HfNb2Sn (P4/mmm, No. 123); r2SCAN; volume-normalised absorption cross-section of a small spherical particle in water over 400–700 nm 12 μm²/μm³; volume-normalised absorption cross-section of a small spherical particle in water over 700–1350 nm 4.3 μm²/μm³
WMo2MnB4 (Amm2); r2SCAN; volume-normalised absorption cross-section of a small spherical particle in water over 400–700 nm 13 μm²/μm³; volume-normalised absorption cross-section of a small spherical particle in water over 700–1350 nm 4.3 μm²/μm³
Mg2Nb2Ir3 (R-3m, No. 166); r2SCAN; volume-normalised absorption cross-section of a small spherical particle in water over 400–700 nm 9.4 μm²/μm³; volume-normalised absorption cross-section of a small spherical particle in water over 700–1350 nm 4.4 μm²/μm³
Ba3Cd2As4 (C2/m, No. 12); r2SCAN+rVV10; volume-normalised absorption cross-section of a small spherical particle in water over 400–700 nm 7.3 μm²/μm³; volume-normalised absorption cross-section of a small spherical particle in water over 700–1350 nm 0.97 μm²/μm³
SrAu (P21/m); r2SCAN; volume-normalised absorption cross-section of a small spherical particle in water over 400–700 nm 36 μm²/μm³; volume-normalised absorption cross-section of a small spherical particle in water over 700–1350 nm 7.2 μm²/μm³
La4SbP2O (Cmcm, No. 63); r2SCAN+rVV10; volume-normalised absorption cross-section of a small spherical particle in water over 400–700 nm 9.3 μm²/μm³; volume-normalised absorption cross-section of a small spherical particle in water over 700–1350 nm 5.3 μm²/μm³
Y3Sc3ReTe2 (P-62m, No. 189); r2SCAN; volume-normalised absorption cross-section of a small spherical particle in water over 400–700 nm 18 μm²/μm³; volume-normalised absorption cross-section of a small spherical particle in water over 700–1350 nm 5.6 μm²/μm³
Nb4VSn2 (R-3m); r2SCAN; volume-normalised absorption cross-section of a small spherical particle in water over 400–700 nm 10 μm²/μm³; volume-normalised absorption cross-section of a small spherical particle in water over 700–1350 nm 3.6 μm²/μm³
CoSn2 (Fm-3m, No. 225); r2SCAN; volume-normalised absorption cross-section of a small spherical particle in water over 400–700 nm 14 μm²/μm³; volume-normalised absorption cross-section of a small spherical particle in water over 700–1350 nm 7.3 μm²/μm³
Y3Mg3PdCuAl (P-6, No. 174); r2SCAN; volume-normalised absorption cross-section of a small spherical particle in water over 400–700 nm 23 μm²/μm³; volume-normalised absorption cross-section of a small spherical particle in water over 700–1350 nm 5.5 μm²/μm³
Sr2RhIrGe2 (Ibam, No. 72); r2SCAN+rVV10; volume-normalised absorption cross-section of a small spherical particle in water over 400–700 nm 21 μm²/μm³; volume-normalised absorption cross-section of a small spherical particle in water over 700–1350 nm 9.0 μm²/μm³
LaZn2In2 (I4/mmm, No. 139); r2SCAN; volume-normalised absorption cross-section of a small spherical particle in water over 400–700 nm 12 μm²/μm³; volume-normalised absorption cross-section of a small spherical particle in water over 700–1350 nm 4.6 μm²/μm³